First-principles data

hcp Ru (10-12)[1-210] symmetric tilt grain boundary containing Zr, substitutional at a Ru site 1.9 Å from the GB plane, one solute per 0.69 nm² | r2SCAN (remark: this method missed its lab check) | energy change on moving the solute from a substitutional site in bulk Ru to the segregation site -0.16 eV
tungsten segregated at the Ru(0001)∥N-terminated WC-type TaN(0001) coincidence interface, solute coverage 1 atom per 1.01 nm², 16:13 coincidence cell, 13.9° rotation, TaN strained 2.2% and 2.2% | RPBE (remark: not checked against measurements; an idealized interface, with no sites tried inside the TaN) | energy change on moving the solute from a substitutional site in bulk Ru to the most stable segregation site -0.60 eV